Simulation summary

Crystal, System, Functional, Remark, "Electronic adsorption energy ΔE_ads, exothermic negative [eV]"
NH₃ on the (101) face of low-cristobalite SiO₂ bearing 4.9 single silanol groups per nm², "molecular adsorption, coverage 0.61 nm⁻²", CCSD(T)-corrected RPA+rSE//r²SCAN+rVV10, this method missed its lab check, -0.65
ZrCl₄ adsorbed on the hydroxylated α-Al₂O₃ (0001) surface (15.3 bridging OH nm⁻²), "molecular adsorption, coverage 0.73 nm⁻²", HSE06-D3//r²SCAN+rVV10, not checked against measurements, -2.96